Computed values

compound & symmetry & case & theory & conduction band minimum below the vacuum level [eV] \\
\hline
silicon(110) surface & C2/m & film thickness: 6.5 Å, termination: H & HSE06@PBE & 2.79 \\
SnGeO$_{4}$(110) surface & I4$_{1}$md & film thickness 7.0 Å & DFT (PBE) & 6.29 \\